crystal; case; method; remark; quadrupole coupling C_Q of ¹⁷O [MHz]; field-gradient asymmetry η
amorphous InGaZnO4 (a-InGaZnO4); "O atom (bonded to 1 Ga and 3 Zn; 3.55 Å from the defect) at an O vacancy (charge 0; the missing O was bonded to 1 In, 1 Ga and 1 Zn; nearest metals In at 1.6 Å, Ga at 1.6 Å, Zn at 2.7 Å, Zn at 3.1 Å and Ga at 3.4 Å)"; DFT-r2SCAN; "such values missed their lab check; a learned potential made the glass"; 1.61; 0.62